First-principles data

Formula	Space group	Case	Method	Remark	Result
antipolar orthorhombic ZrO2 (space group Pbca) in which aluminum and scandium substitute for 3.12% and 3.12% of the cations, respectively, and 1.56% of the oxygen sites are left empty to compensate	-	fully relaxed, single Zr30AlScO63 SQS	HSE06 on r2SCAN+rVV10 geometries	not checked against measurements	calculated band gap (counting any defect levels) 5.30 eV
baddeleyite (zirconium dioxide)	-	defect pair of an O vacancy and H in an interstitial position (V_O–H_i), charge -2, spin 1/2, on the O site with 4 Zr at a mean 2.21 Å, about C1 symmetry, nucleus: Zr with 1 H at 1.98 Å and 6 O at 2.12 to 2.31 Å, 3.28 Å from the atom with the most spin	DD-PBE0 on HSE06 geometries	hardly checked against measurements for such a metal; the orbital term is left out, and may be large; the isotropic part lacks core polarization	anisotropic component (A∥ − A_iso)/2 of the ⁹¹Zr hyperfine tensor -5.52 MHz
a free-standing (100) film of 6 cation layers cut from polar orthorhombic (Pca21) HfO2	-	polar axis c, with 4 H2O taken up on each face per 25 Å² cell	r2SCAN+rVV10	not checked against measurements; some molecules are loosely bound and turn easily; sensitive to the arrangement of H; the k-mesh can miss a band edge	ionization energy averaged over both surfaces 5.75 eV; mean electron affinity of the two faces 0.98 eV; calculated band gap (counting any surface states) 4.76 eV
reactant complex of the gas-phase reaction Zr(N(CH3)2)4 + SiH3OH → Zr(N(CH3)2)3(OSiH3) + HN(CH3)2	-	singlet; second reactant: a molecular model of a lone silanol, in its smallest model; surface modeled: silica	ωB97M-V//ωB97X-D3(BJ)	not checked against measurements	enthalpy change from the free reactants at 298 K -69.6 kJ mol⁻¹
surface-hydroxylated alpha-Al2O3(0001) with bridged OH groups at an areal density of 15.3 nm⁻²	-	ordered monolayer of the silanetriol C8H20O3Si (O-H* + R-Si(OH)3 → O-Si(OH)2R* + H2O, R = octyl), grafting density 3.41 molecules/nm², 2 per simulation cell	r2SCAN+rVV10 on rev-vdW-DF2 geometries	this kind of calculation missed its lab check; such changes were mostly too negative; the silanes aren't cross-linked	coating-induced work function change Δφ from the vacuum level shift under flat-band conditions 1.61 eV
CH2C(C)OH adsorbed on Cu(111)	-	-	rev-vdW-DF2	-	d_min(C–Cu), adsorbate C to surface Cu 1.91 Å; maximum C–C bond distance in the adsorbate 1.44 Å; C–H bond length in the adsorbate 1.09 Å; C–O bond length in the adsorbate 1.37 Å; O–H bond length in the adsorbate 0.98 Å
free-standing (100) slab of tetragonal (P42/nmc) Hf0.5Zr0.5O2 with 8 cation layers	-	indexed on a 3.6 × 3.6 × 5.2 Å cell, Hf and Zr in alternate planes, in-plane lattice relaxed, with areas as cut, bare	r2SCAN on r2SCAN+rVV10 geometries	not checked against measurements; the film left that phase as it relaxed, and what it became depends on the search	surface excess energy per unit area relative to the parent crystal, averaged over both sides 0.888 J m⁻²; ΔE vs. bulk monoclinic (P21/c) 370.7 meV per cation; vacuum-level difference ΔE_vac between the two sides (absolute value) 0.00 eV
alpha-quartz SiO2	P3221	Mg on Si's site next to a vacancy of O, charge 0, atom: Mg with 3 O at 1.82 to 1.84 Å, part of the defect	r2SCAN ΔSCF	such values missed their lab check, which had only other elements; an unsure alignment; the frozen core may make Mg's shifts 10 to 20% too large	ΔEB(Mg 2p) relative to Mg_Si (q = -2) 2.94 eV; initial-state Mg 2p binding-energy shift with respect to the Mg_Si defect with charge -2 2.77 eV
gas-phase DI process e⁻ + NiCl2(OH2) → 2e⁻ + NiCl2⁺ + H2O	-	-	PBE0-D3(BJ)//ωB97X-D3(BJ)	not checked against measurements; a ground state's spin is unsure	minimum energy thermochemically required for the reaction at 0 K 11.99 eV
amorphous Al2O3 with an amorphous HfO2 overlayer	-	O atom (bonded to 3 Hf at 1.97 to 2.17 Å; 2.1 Å from the defect's centre; 2.2 Å into the amorphous HfO2 from the interface) at an O vacancy (charge 0; 4.1 Å into the amorphous HfO2 from the interface) in a stack	HSE	one small model of the interface	IAO partial charge on O in the ground state -0.70 e
N_O defect in a-In-Ga-Zn-O with a cation ratio of In:Ga:Zn = 3:2:1	-	site: O, original bond lengths: O–Ga 1.88 and 1.89 Å, O–In 2.25 and 2.29 Å	r²SCAN	a learned potential made the glass; not checked against measurements, and a related check on crystals missed; one site in one model	(+/−) level relative to the valence band maximum 0.68 eV
4H-silicon carbide	#186	N in an interstitial position (N_i), ground-state structure at each charge state q	HSE	not checked against measurements	lowest diagonal component of the elastic dipole tensor in its principal axes, for charge state -1 and a Fermi level at the valence band edge (positive if it swells the crystal) 5.8 eV; P2 (principal elastic dipole components ordered P1 ≤ P2 ≤ P3, positive = expansive), q = -1, EF = E_VBM 6.2 eV; maximum principal elastic dipole, charge -1, EF − E_VBM = 0 (positive for expansion) 33.9 eV
the reaction SiClF2* → SiF2* + Cl* on Si-terminated C49-TiSi2(021) (axes a < c < b)	-	-	harmonic transition-state theory on optB88-vdW//rev-vdW-DF2	the same calculation in rev-vdW-DF2 missed its lab check on barriers; no saddle was found on the path	log10 of the forward rate coefficient in s⁻¹ at 200 °C 9.1; log10 of the forward rate coefficient in s⁻¹ at 300 °C 9.8; log10 of the forward rate coefficient in s⁻¹ at 400 °C 10.4; log10 of the reverse rate constant in s⁻¹ at 300 °C, per site at unit coverages 7.0
In2O3 (Ia-3) with W on 6.25% of the In sites (1.9×10²¹ cm⁻³)	-	periodic array of neutral dopants, site beside 6 O, at the undoped r2SCAN lattice, site symmetry 2, no spin-orbit coupling	HSE06 on r2SCAN geometries	not checked against measurements; another form is close in energy, and other methods may prefer it	shift of the lowest majority-spin VBM-derived level upon doping -0.184 eV; spectral weight of the lowest level of the split valence band edge (majority spin) 41 %; doping-induced shift of the second-lowest level of the split valence band edge (majority spin) -0.083 eV; majority-spin spectral weight of the second-lowest VBM sublevel 45 %
gaseous SiMe3(NEtMe)	-	-	PBE0-D3(BJ)	-	μ 0.25 D; E_HOMO -5.97 eV; calculated energy difference between the LUMO and the HOMO 5.73 eV; ZPVE 582.0 kJ mol⁻¹; S°(298 K) 461 J/(mol K); strongest infrared absorption peak, harmonic wavenumber 853 cm^-1
the reaction CH3C* → CH3* + C* on Si-terminated HfSi(210) (axes b < c < a)	-	-	optB88-vdW//rev-vdW-DF2	the same calculation in rev-vdW-DF2 missed its lab check	activation energy (Ea) relative to the adsorbed reactant state 1.93 eV